First-principles data

Formula & Symmetry & Functional & Average volume per atom [Å³/atom] \\
\hline
LaB$_{7}$C & P-6m2, no. 187 & WC & 14.4 \\
niobium titanium carbide Nb$_{5}$TiC$_{6}$ & C2/m, no. 12 & r2SCAN & 11.1 \\
Y-Sc-Pd compound YSc$_{2}$Pd$_{3}$ & P4/mmm, no. 123 & r2SCAN & 19.0 \\
Fr-Rb-Cu-Ag compound Fr$_{3}$RbCu$_{3}$Ag & Fmmm, no. 69 & PET-MAD-S 1.6 (machine-learned potential) & 41.1 \\
Cs$_{2}$PbF$_{2}$Cl$_{2}$ & I4/mmm, no. 139 & r2SCAN & 29.8 \\
bismuth yttrium indium oxide Bi$_{2}$YInO$_{6}$ & Pc, no. 7 & PBEsol & 14.5 \\
YGeS & I4/mmm & r2SCAN & 21.0 \\
In$_{2}$Ga$_{2}$AlP$_{4}$Sb & Pm, no. 6 & MACE-MPA-0+D3(BJ) (machine-learned potential) & 23.9 \\
Ga$_{2}$Al$_{2}$PAs$_{3}$ & Pmm2, no. 25 & PET-OMat-S (machine-learned potential) & 22.9 \\
rubidium sodium lead antimonide RbNaPb$_{2}$Sb$_{2}$ & Cm, no. 8 & LDA & 33.5 \\
Sc$_{5}$AgSeS$_{7}$ & R3m, no. 160 & r2SCAN & 22.5 \\
Zn$_{3}$TeS$_{2}$ & Cmc2$_{1}$, no. 36 & Stillinger-Weber (force field) & 22.7 \\
TaW2ReSe8 & Pmm2 & HSE06+D3(BJ) & 18.9 \\
Hf-Ga-Al compound HfGaAl & P4/nmm, no. 129 & PBEsol & 17.3 \\
Ag2BrI & P63mc & rev-vdW-DF2 & 29.6 \\
Ta3Nb2VN3 & Cm & rev-vdW-DF2 & 12.9 \\